DFT results

r2SCAN predicts that ordered InP0.5Sb0.5 in P-4m2 (6 GPa) has a mean density of states in a window of roughly ±0.2 eV centred on EF of 0.347 states/eV per atom and an average vF of 10.76 10⁵ m/s.

r2SCAN gives PtPdSi4 in R-3m a mean density of states in a window of roughly ±0.2 eV centred on EF of 0.295 states/eV per atom.

r2SCAN predicts that Y6FeAs2 in P-62m has a mean density of states in a window of roughly ±0.2 eV centred on EF of 0.823 states/eV per atom, a degree of spin polarisation around EF of 34.45 % and a largest local spin magnetic moment μ_spin of 2.739 Bohr magnetons.

BEEF-vdW gives Li3 Ni7 in C2/m a mean density of states in a window of roughly ±0.2 eV centred on EF of 0.985 states/eV per atom, a degree of spin polarisation around EF of -58.27 % and a largest local spin magnetic moment μ_spin of 0.536 Bohr magnetons.

HSE06+D3(BJ) gives Hf1 Se2 Te2 Zr1 in P-3m1 (in the HfTiSe2Te2 lattice) (remark: doubtful) a mean density of states in a window of roughly ±0.2 eV centred on EF of 0.199 states/eV per atom.

PBEsol gives Ag4 Ca3 In2 in C2/m (+2.4% [100] uniaxial strain) a mean density of states in a window of roughly ±0.2 eV centred on EF of 0.585 states/eV per atom, an E(ε) − E(0) of 1.574 meV per atom and a uniaxial stress (tension positive) of 0.692 GPa.

PBEsol predicts that Nb3CrC3 in R3m (-0.75% biaxial strain in the (0001) plane) has a mean density of states in a window of roughly ±0.2 eV centred on EF of 0.286 states/eV per atom, an E(ε) − E(0) of 2.441 meV per atom and a mean in-plane stress (negative in compression) of -4.527 GPa.

r2SCAN predicts that VMo5Si2 in P-4m2 has a mean density of states in a window of roughly ±0.2 eV centred on EF of 0.470 states/eV per atom.

optPBE-vdW gives Ni1 Pt3 Zn1 in Cmcm (FM ordering) a mean density of states in a window of roughly ±0.2 eV centred on EF of 0.911 states/eV per atom, a degree of spin polarisation around EF of -30.52 % and a largest local spin magnetic moment μ_spin of 0.595 Bohr magnetons.

PBEsol predicts that Ni1 S4 Y5 in I4/m has a mean density of states in a window of roughly ±0.2 eV centred on EF of 0.602 states/eV per atom, a G_VRH of 49.82 GPa, a Hill-averaged Young's modulus of 127.0 GPa, a single-crystal elastic constant C11 of 188.5 GPa, a single-crystal elastic constant C12 of 56.81 GPa and a single-crystal elastic constant C13 of 40.92 GPa.

vdW-DF-C09 gives MnFe3Co in I4mm a mean density of states in a window of roughly ±0.2 eV centred on EF of 0.871 states/eV per atom, a degree of spin polarisation around EF of 27.66 % and a largest local spin magnetic moment μ_spin of 2.550 Bohr magnetons.

MS2 gives Nb3Al2 in P4/mbm (at 5 GPa) a mean density of states in a window of roughly ±0.2 eV centred on EF of 0.382 states/eV per atom.

HSE06 gives Ca1 Si2 Zn2 in I4/mmm (in the CaAu2Si2 lattice) a mean density of states in a window of roughly ±0.2 eV centred on EF of 0.134 states/eV per atom.

HSE06 predicts that Al1 Fe1 Ge1 in P4/nmm has a mean density of states in a window of roughly ±0.2 eV centred on EF of 0.303 states/eV per atom, a G_VRH of 91.91 GPa, a Hill-averaged Young's modulus of 228.9 GPa, a single-crystal elastic constant C11 of 294.8 GPa, a single-crystal elastic constant C12 of 56.07 GPa and a single-crystal elastic constant C13 of 82.31 GPa.

r2SCAN predicts that Ir1 Ta1 in Pm-3m has a mean density of states in a window of roughly ±0.2 eV centred on EF of 1.210 states/eV per atom and an average vF of 5.073 10⁵ m/s.

LDA gives SnMoS2Se2 in P-3m1 a mean density of states in a window of roughly ±0.2 eV centred on EF of 0.284 states/eV per atom.

SOGGA predicts that Fe1 Ru7 in Fm-3m (in the TiRu7 lattice) has a mean density of states in a window of roughly ±0.2 eV centred on EF of 1.125 states/eV per atom, a degree of spin polarisation around EF of -12.99 % and a largest local spin magnetic moment μ_spin of 1.847 Bohr magnetons.

LDA predicts that HfPd2In in P4/mmm (-1.5% uniaxial strain along [100]) has a mean density of states in a window of roughly ±0.2 eV centred on EF of 0.499 states/eV per atom, an average vF of 4.193 10⁵ m/s, an E(ε) − E(0) of 1.098 meV per atom and a uniaxial stress (tension positive) of -1.134 GPa.

OFR2 predicts that Ru1 Ti3 Zn2 in P4/mmm (+1% [001] uniaxial strain) has a mean density of states in a window of roughly ±0.2 eV centred on EF of 0.451 states/eV per atom.

r2SCAN gives Cu4 Ru1 Zn2 in R3m a mean density of states in a window of roughly ±0.2 eV centred on EF of 0.490 states/eV per atom.

LDA gives A7 elemental phosphorus in R-3m (-1% [1-100] uniaxial strain) a mean density of states in a window of roughly ±0.2 eV centred on EF of 0.191 states/eV per atom and an average vF of 6.307 10⁵ m/s.

vdW-DF2 gives Ti2NbCoSi4 in Pmmm (remark: doubtful: it relaxed to a cell whose proportions differ from the given one's by over 8%) a mean density of states in a window of roughly ±0.2 eV centred on EF of 0.864 states/eV per atom.

PBEsol gives C2 Nb1 V2 in R-3m a mean density of states in a window of roughly ±0.2 eV centred on EF of 0.523 states/eV per atom.

LAK predicts that PbSiGe2 in Pmm2 (+0.75% biaxial strain in the (001) plane) has a mean density of states in a window of roughly ±0.2 eV centred on EF of 0.040 states/eV per atom.